Computed values

crystal  space group  system  method  surface formation energy with respect to the bulk and H2 molecules [J/m2]
(001) Ge-III surface  -  5.4 Å layer with hydrogen surface passivation  GGA-PBE  0.458
diamond cubic Si  Fd-3m  (111) surface, 12.6 Å film, hydrogen-capped  r²SCAN  0.123